Calculations on Nb4B2SnS (P-6m2) with PET-MAD-S 1.6 (machine-learned potential) yield an enthalpy of formation of -0.77 eV/atom. With r2SCAN, we obtain for Y4LaCa3C16 (I4mm) an enthalpy of formation of -0.34 eV/atom.